Computed values

RaN2 (space group C2/c), +1.5% biaxial strain in the (010) plane by DFT (r2SCAN) => longest distance from Ra to its first shell of neighbours 3.131 Å, strain normal to the (010) plane -1.341 %